Calculated properties

## cubic Sr₂HgGe [Fm3̄m], neutral Sr vacancy, 32-atom cell, from the pure elements
r2SCAN meta-GGA results
remark: doubtful
defect formation enthalpy ΔHf: 2.24 eV

## WMo4S10 [Cm], sheet, 2 layers
HSE06+D3(BJ) results
remark: doubtful
conduction band minimum below the vacuum level: 4.22 eV

## (101̄0)-oriented rhombohedral Mg₄Pt₂PdAu surface [R3̄m], 5.2 Å film
HSE06 hybrid DFT results
theoretical band-gap energy: 0.00 eV

## (100)-oriented tetragonal BaAu₂SnSb surface [I4̄m2], 4.7 Å film
PET-OMAD-S (machine-learned potential) results
surface energy γ: 0.56 J m-2